First-principles data

SnRu2La5 (#69) by HSE06 => electronic density of states near the Fermi level (within about 0.4 eV) 0.744 states/eV per atom
Ag2Au10La (#2), neutral vacant silver site (site 2 of 2), 26 atoms per supercell by PBEsol => electronic density of states near the Fermi level (within about 0.4 eV) 0.292 states/eV per atom
RuLiO3 (#12) by TPSS => electronic density of states near the Fermi level (within about 0.4 eV) 0.468 states/eV per atom
AgPd9Zr2 (#123), cobalt dopant on a palladium site (site 3 of 4), 1 in every 18 substituted by r²SCAN => electronic density of states near the Fermi level (within about 0.4 eV) 0.474 states/eV per atom, spin polarization P close to the Fermi level -16.05 %, total spin magnetic moment of the cell 1.985 μ_B, largest single-site spin moment (m_max) 1.889 μ_B
Bi2CuZr6 (#157), antimony dopant on a bismuth site, 1 in every 6 substituted by HSE12 => electronic density of states near the Fermi level (within about 0.4 eV) 0.522 states/eV per atom
RhMg2 (#140), cadmium dopant on a magnesium site, 1 in every 16 substituted by AM05 => electronic density of states near the Fermi level (within about 0.4 eV) 0.426 states/eV per atom
Al2ZnPt5 (#65) by r²SCAN => electronic density of states near the Fermi level (within about 0.4 eV) 0.193 states/eV per atom
Zn9Pt2Y3 (#12), neutral vacant zinc site (8-fold site), 28 atoms per supercell by r2SCAN+SOC => electronic density of states near the Fermi level (within about 0.4 eV) 0.463 states/eV per atom
WC-type tantalum(III) nitride, palladium dopant on a tantalum site, 12.5% Pd doping by HSEsol => electronic density of states near the Fermi level (within about 0.4 eV) 0.215 states/eV per atom
Sc4PdNi2Ag (R-3m), neutral Sc-on-Pd antisite, 32-atom cell by vdW-DF3-opt2 => electronic density of states near the Fermi level (within about 0.4 eV) 0.865 states/eV per atom
Nb4LaLi3O12 (#204), silver dopant on a lithium site, 1 in every 6 substituted by HSE12s+SOC => electronic density of states near the Fermi level (within about 0.4 eV) 0.166 states/eV per atom
La5BaS8 (#82), neutral barium antisite on the lanthanum site (site 1 of 2), 28 atoms per supercell by HISS => electronic density of states near the Fermi level (within about 0.4 eV) 0.410 states/eV per atom